First-principles data

formula	case	method	remark	result
amorphous Ga-Zn oxide (Ga:Zn = 2:1)	O atom (bonded to 2 Ga and 1 Zn; 3.17 Å from the defect) at an O vacancy (charge 0; the missing O was bonded to 2 Ga and 1 Zn; nearest metals Zn at 1.5 Å, Ga at 1.6 Å, Ga at 1.8 Å, Ga at 3.1 Å and Ga at 3.3 Å)	DFT (r2SCAN)	such values missed their lab check; a learned potential made the glass	quadrupole coupling C_Q of ¹⁷O 5.24 MHz; field-gradient asymmetry η 0.66
amorphous In-Ga-Zn oxide (In:Ga:Zn = 1:1:2)	O atom (bonded to 2 In and 2 Zn; 2.60 Å from the defect) at interstitial H (charge -1; as a hydroxyl; nearest metals Zn at 2.4 Å, Zn at 2.4 Å, Zn at 2.5 Å, Zn at 2.8 Å and In at 2.9 Å)	DFT (r2SCAN)	such values missed their lab check; a learned potential made the glass; it may ionize in a larger cell; metals trap two of the electrons, and in HSE06 such forms are almost never as stable as charge +1; includes a lasting rearrangement of the glass	quadrupole coupling C_Q of ¹⁷O 2.59 MHz; field-gradient asymmetry η 0.17
amorphous In-Ga-Zn-O (In:Ga:Zn = 2:3:1)	O atom (bonded to 1 In and 2 Ga; 2.58 Å from the defect) at interstitial H (charge -1; as H on metal; nearest metals In at 1.8 Å, Zn at 1.9 Å, Ga at 2.3 Å, In at 2.6 Å and In at 3.5 Å)	HSE06 on r²SCAN geometries	such values missed their lab check; a learned potential made the glass; usually not the lowest form at this charge; includes a lasting rearrangement of the glass	quadrupole coupling C_Q of ¹⁷O 5.66 MHz
amorphous In-Ga-Zn-O (In:Ga:Zn = 1:4:1)	O atom (bonded to 2 Ga and 1 Zn; 3.33 Å from the defect) at an O vacancy (charge +2; the missing O was bonded to 3 Ga; nearest metals Ga at 2.3 Å, Ga at 2.3 Å, Ga at 2.9 Å, Zn at 3.0 Å and Ga at 3.0 Å)	LAK on r²SCAN geometries	such values missed their lab check; a learned potential made the glass; includes a lasting rearrangement of the glass	quadrupole coupling C_Q of ¹⁷O 6.25 MHz
amorphous In-Ga-Zn oxide (In:Ga:Zn = 1:3:6)	O atom (bonded to 2 Ga and 1 Zn; 2.57 Å from the defect) at an O vacancy holding one H (charge +1; as H on metal; the missing O was bonded to 1 Ga and 3 Zn; nearest metals Zn at 1.7 Å, Zn at 2.1 Å, Ga at 2.7 Å, Zn at 2.7 Å and Ga at 3.5 Å)	HSE06 on r²SCAN geometries	such values missed their lab check; a learned potential made the glass	quadrupole coupling C_Q of ¹⁷O 6.12 MHz
amorphous Ga-Zn oxide (Ga:Zn = 1:5)	O atom (bonded to 4 Zn at 1.91 to 2.03 Å), defect-free, quenched sample 3	LAK on r²SCAN geometries	such values missed their lab check; a learned potential made the glass; the sign means little, as η is near 1	quadrupole coupling C_Q of ¹⁷O 2.07 MHz
amorphous gallium zinc oxide with an atomic Ga:Zn ratio of 1:1	O atom (bonded to 2 Ga and 1 Zn; 2.64 Å from the defect) at interstitial H (charge +1; as a hydroxyl; nearest metals Zn at 2.3 Å, Zn at 2.3 Å, Ga at 2.4 Å, Zn at 2.5 Å and Ga at 3.0 Å)	DFT (r2SCAN)	such values missed their lab check; a learned potential made the glass	quadrupole coupling C_Q of ¹⁷O 4.81 MHz; field-gradient asymmetry η 0.11
amorphous indium zinc oxide with an atomic In:Zn ratio of 2:1	O atom (bonded to 3 In and 1 Zn; 3.89 Å from the defect) at interstitial H (charge -1; as H on metal; nearest metals In at 1.8 Å, In at 1.9 Å, Zn at 2.9 Å, In at 3.0 Å and In at 3.2 Å)	LAK on r²SCAN geometries	such values missed their lab check; a learned potential made the glass; usually not the lowest form at this charge	quadrupole coupling C_Q of ¹⁷O 3.17 MHz
amorphous gallium zinc oxide with an atomic Ga:Zn ratio of 5:1	O atom (bonded to 2 Ga and 1 Zn; 3.34 Å from the defect) at an O vacancy (charge +2; the missing O was bonded to 3 Ga; nearest metals Ga at 2.2 Å, Ga at 2.5 Å, Ga at 2.6 Å, Ga at 3.1 Å and Zn at 3.1 Å)	HSE06 on r²SCAN geometries	such values missed their lab check; a learned potential made the glass	quadrupole coupling C_Q of ¹⁷O 5.68 MHz
InGaZnO<sub>4</sub> with an amorphous structure	O atom (bonded to 3 In; 2.95 Å from the defect) at interstitial H (charge -1; as H on metal; nearest metals Zn at 1.6 Å, In at 1.9 Å, Zn at 2.5 Å, Ga at 3.5 Å and Ga at 3.5 Å)	LAK on r²SCAN geometries	such values missed their lab check; a learned potential made the glass; usually not the lowest form at this charge	quadrupole coupling C_Q of ¹⁷O 5.06 MHz
amorphous indium gallium oxide with an atomic In:Ga ratio of 1:5	O atom (bonded to 1 In and 2 Ga at 1.84 to 2.12 Å), defect-free, melt-quenched sample 8	LAK on r²SCAN geometries	such values missed their lab check; a learned potential made the glass	quadrupole coupling C_Q of ¹⁷O 4.66 MHz
amorphous indium gallium oxide with an atomic In:Ga ratio of 2:1	O atom (bonded to 3 In and 1 Ga; 3.25 Å from the defect) at an O vacancy (charge 0; the missing O was bonded to 2 In and 1 Ga; nearest metals Ga at 1.5 Å, In at 1.9 Å, In at 2.4 Å, In at 3.2 Å and Ga at 3.3 Å)	DFT (r2SCAN)	such values missed their lab check; a learned potential made the glass; the sign means little, as η is near 1	quadrupole coupling C_Q of ¹⁷O 2.81 MHz; field-gradient asymmetry η 0.96
amorphous indium gallium oxide with an atomic In:Ga ratio of 1:2	O atom (bonded to 1 In and 3 Ga; 3.01 Å from the defect) at an O vacancy holding one H (charge -1; as H on metal; the missing O was bonded to 2 In and 1 Ga; nearest metals Ga at 1.6 Å, In at 2.4 Å, In at 2.5 Å, Ga at 3.2 Å and Ga at 3.4 Å)	LAK on r²SCAN geometries	such values missed their lab check; a learned potential made the glass; metals trap two of the electrons, and in HSE06 such forms are almost never as stable as charge +1; includes a lasting rearrangement of the glass	quadrupole coupling C_Q of ¹⁷O 3.53 MHz
amorphous gallium zinc oxide with an atomic Ga:Zn ratio of 1:2	O atom (bonded to 1 Ga and 3 Zn at 1.89 to 2.09 Å), defect-free, melt-quenched sample 7	r²SCAN with semicore states	such values missed their lab check; a learned potential made the glass	quadrupole coupling C_Q of ¹⁷O -2.08 MHz
amorphous In-Ga-Zn oxide (In:Ga:Zn = 2:1:3)	O atom (bonded to 1 In, 1 Ga and 2 Zn; 2.41 Å from the defect) at an O vacancy holding one H (charge -1; as H on metal; the missing O was bonded to 2 In, 1 Ga and 1 Zn; nearest metals In at 1.8 Å, In at 2.2 Å, Ga at 2.4 Å, Zn at 2.8 Å and Zn at 3.4 Å)	LAK on r²SCAN geometries	such values missed their lab check; a learned potential made the glass; it may ionize in a larger cell; metals trap two of the electrons, and in HSE06 such forms are almost never as stable as charge +1; includes a lasting rearrangement of the glass	quadrupole coupling C_Q of ¹⁷O -1.71 MHz
amorphous In-Ga-Zn-O (In:Ga:Zn = 3:2:1)	O atom (bonded to 1 In, 1 Ga and 1 Zn at 1.86 to 2.04 Å), defect-free, melt-quenched sample 5	LAK on r²SCAN geometries	such values missed their lab check; a learned potential made the glass	quadrupole coupling C_Q of ¹⁷O 3.61 MHz
amorphous indium zinc oxide with an atomic In:Zn ratio of 5:1	O atom (bonded to 4 In; 3.71 Å from the defect) at an O vacancy holding two H (charge +2; as one H on metal and a hydroxyl; the missing O was bonded to 2 In and 1 Zn; nearest metals Zn at 1.8 Å, In at 2.2 Å, In at 2.5 Å, In at 3.4 Å and In at 3.4 Å)	HSE06 on r²SCAN geometries	such values missed their lab check; a learned potential made the glass	quadrupole coupling C_Q of ¹⁷O 2.77 MHz
amorphous Ga2O3	O atom (bonded to 3 Ga at 1.83 to 1.98 Å) (the higher in coupling of 2 such), defect-free, quenched sample 8	LAK on r²SCAN geometries	such values missed their lab check; a learned potential made the glass	quadrupole coupling C_Q of ¹⁷O 5.04 MHz
amorphous indium zinc oxide with an atomic In:Zn ratio of 1:2	O atom (bonded to 2 In and 2 Zn; 3.92 Å from the defect) at an O vacancy holding one H (charge +1; as H on metal; the missing O was bonded to 2 In and 2 Zn; nearest metals Zn at 1.9 Å, In at 2.0 Å, Zn at 2.3 Å, In at 2.4 Å and Zn at 3.3 Å)	HSE06 on r²SCAN geometries	such values missed their lab check; a learned potential made the glass	quadrupole coupling C_Q of ¹⁷O -1.48 MHz
amorphous In-Ga-Zn-O (In:Ga:Zn = 3:1:2)	O atom (bonded to 2 In and 2 Zn; 2.72 Å from the defect) at interstitial H (charge -1; as a hydroxyl; nearest metals Ga at 2.3 Å, Zn at 2.5 Å, In at 2.6 Å, In at 2.8 Å and Zn at 2.8 Å)	LAK on r²SCAN geometries	such values missed their lab check; a learned potential made the glass; it may ionize in a larger cell; metals trap two of the electrons, and in HSE06 such forms are almost never as stable as charge +1	quadrupole coupling C_Q of ¹⁷O -2.07 MHz
amorphous In-Ga-Zn-O (In:Ga:Zn = 3:1:1)	O atom (bonded to 1 In and 2 Ga; 2.15 Å from the defect) at interstitial H (charge +1; as a hydroxyl; nearest metals In at 2.6 Å, Ga at 2.7 Å, In at 2.7 Å, In at 2.8 Å and In at 2.8 Å)	HSE06 on r²SCAN geometries	such values missed their lab check; a learned potential made the glass	quadrupole coupling C_Q of ¹⁷O 5.76 MHz
amorphous indium gallium oxide with an atomic In:Ga ratio of 1:1	O atom (bonded to 3 In and 1 Ga at 2.01 to 2.29 Å), defect-free, melt-quenched sample 8	LAK on r²SCAN geometries	such values missed their lab check; a learned potential made the glass	quadrupole coupling C_Q of ¹⁷O -2.49 MHz
amorphous In-Ga-Zn-O (In:Ga:Zn = 4:1:1)	O atom (bonded to 1 In, 1 Ga and 2 Zn; to 1 In, 1 Ga and 1 Zn without the defect; 3.55 Å from the defect) at an O vacancy with one H 3.5 Å away (charge -1; as H on metal; the missing O was bonded to 2 In and 1 Ga; the metals nearest to the vacant site are In at 1.7 Å, In at 1.8 Å, In at 2.1 Å, In at 3.0 Å and In at 3.6 Å)	LAK on r²SCAN geometries	such values missed their lab check; a learned potential made the glass; it may ionize in a larger cell; metals trap two of the electrons, and in HSE06 such forms are almost never as stable as charge +1	quadrupole coupling C_Q of ¹⁷O 2.55 MHz
amorphous indium gallium oxide with an atomic In:Ga ratio of 3:1	O atom (bonded to 3 In and 1 Ga; 3.03 Å from the defect) at an O vacancy holding two H (charge 0; as two H on metals; the missing O was bonded to 2 In and 2 Ga; nearest metals Ga at 1.8 Å, In at 2.3 Å, Ga at 2.5 Å, In at 2.6 Å and Ga at 3.5 Å)	DFT (r2SCAN)	such values missed their lab check; a learned potential made the glass	quadrupole coupling C_Q of ¹⁷O 3.33 MHz; field-gradient asymmetry η 0.66